First-principles data

Task: estimate the DFT (r2SCAN) result for Ho2Ta2C3 (C2/m).
Answer: volume 15 Å³/atom

Task: estimate the r²SCAN+rVV10, with independent particles result for La6Ge2AsTe3 (C2/m, #12).
Answer: film's extinction coefficient k at 365 nm 1.42 and film's refractive index n at 365 nm 2.70

Q: What does HSE06, on the structure from r²SCAN give for ZnAlPS (R3m, #160)?
A: The electronic permittivity in HSE06 is 6.13.

Task: estimate the r²SCANh result for Ba3In2O6 (I4/mmm) (remark: without LO-TO splitting).
Answer: highest zone-center phonon frequency 577 cm-1

Q: What does DFT (r2SCAN) give for the (021) surface of SbO2F (Cc, #9) (remark: may be polar)?
A: The surface energy is 1.1 J/m2.

Task: estimate the DFT (r2SCAN) result for Ra2Mg(BO3)2 (R-3m, #166).
Answer: bulk modulus 89 GPa

Q: What does hybrid DFT (HSE06) give for NaBaBi (P-62m, #189)?
A: The net magnetic moment is 0.0 μB/atom.

Q: What does DFT (r2SCAN) give for Sr2PdAl2 (C2/c, #15)?
A: The bulk modulus is 42 GPa.

Q: What does hybrid DFT (HSE06) give for CuCdF4 (I4/mcm, #140) (remark: without scattering by spins)?
A: The lattice thermal conductivity along a at 300 K by the Boltzmann equation in HSE06 is 2.56 W/(m K), the lattice thermal conductivity along b at 300 K by the Boltzmann equation in HSE06 is 2.56 W/(m K), the lattice thermal conductivity along c at 300 K by the Boltzmann equation in HSE06 is 2.87 W/(m K), the mean lattice thermal conductivity with one isotope of each element at 300 K by the Boltzmann equation in HSE06 is 2.67 W/(m K) and the lattice thermal conductivity in its best direction at 300 K by the Boltzmann equation in HSE06 is 2.87 W/(m K).

Task: estimate the Ziman's formula (on r²SCAN's electron-phonon coupling, with PBEsol's spin-orbit correction) result for W2NiB2 (Immm, #71).
Answer: rise of the phonon-limited resistivity with temperature at 300 K in r2SCAN, with any correction for spin-orbit coupling 0.417 % per K

Q: What does revTPSS give for FeCo7 (Im-3m, #229)?
A: The volume is 11 Å³/atom.

Task: estimate the r²SCAN+rVV10 result for ordered In0.125Ga0.875Bi (F-43m, #216).
Answer: volume 32 Å³/atom

Task: estimate the DFT (r2SCAN) result for Ti3SnO8 (P2, #3) (remark: without LO-TO splitting).
Answer: highest zone-center phonon frequency 804 cm-1

Task: estimate the the Boltzmann equation for a metal (r²SCAN, scaled by Ziman's formula, with PBEsol's spin-orbit correction) result for Ta2PtBe2 (P4/mbm, #127).
Answer: phonon-limited resistivity at 77 K by Ziman's formula in r2SCAN, with any correction for spin-orbit coupling 7.74 μΩ cm

Q: What does r²SCANh give for Ba2CdTeO6 (R-3, #148)?
A: The net magnetic moment is 0.0 μB/atom.

Q: What does DFT (r2SCAN) give for Sc5O6 (C2/m, #12)?
A: The resistivity at 300 K of a square wire 8 nm wide in r2SCAN is 24.1 μΩ cm.